At the RPBE level, cubic perovskite cesium cadmium fluoride (space group Pm$\bar{3}$m) (+2% [110] uniaxial strain) shows a calculated E$_{gap}$ of 3.56 eV.
At the HSE06 hybrid DFT level, AlInSb$_{2}$ (space group P3m1) shows a calculated E$_{gap}$ of 1.02 eV.
According to HSE06 hybrid DFT, cubic rubidium hexafluoromanganate(IV) has a calculated E$_{gap}$ of 5.59 eV.
According to HSE06@PBE, Cd$_{2}$Zn$_{2}$LaNaP$_{4}$ (space group Pm) (+2% [010] uniaxial strain) has a calculated E$_{gap}$ of 1.18 eV.
According to HSEsol, STO (SrTiO$_{3}$) (space group P4mm) (P = 3 GPa) has a calculated E$_{gap}$ of 3.26 eV. In experiments on SrTiO3 (cubic perovskite, Pm-3m) at ambient pressure, the band gap is 3.2 eV.
According to GGA-PBEsol, Sn$_{3}$Ge$_{3}$Se$_{3}$TeS$_{2}$ (space group Amm2) (P = 1 GPa) has a calculated E$_{gap}$ of 0.00 eV.
At the r2SCAN meta-GGA level, ZnNiNBr (space group R3m) (remark: not the ground state) shows a calculated E$_{gap}$ of 0.36 eV.
According to DFT-LDA, FeCrB$_{4}$ (space group P$\bar{6}$m2) (-1% [1$\bar{1}$00] uniaxial strain) has a calculated E$_{gap}$ of 0.00 eV.
According to PBE+D3(BJ), Ti$_{4}$HfSe$_{10}$ (space group P$\bar{3}$m1) (-1.5% [1$\bar{1}$00] uniaxial strain) has a calculated E$_{gap}$ of 0.00 eV.
At the HSE06@PBE level, AlGa$_{2}$InO$_{6}$ (space group Cm) shows a calculated E$_{gap}$ of 3.61 eV.
According to HSE06 hybrid DFT, ZrZn$_{3}$Cs$_{2}$F$_{12}$ (space group R$\bar{3}$m) has a calculated E$_{gap}$ of 6.00 eV.
According to rev-vdW-DF2, Mo$_{2}$SeTe$_{3}$ (space group Imm2) has a calculated E$_{gap}$ of 0.72 eV.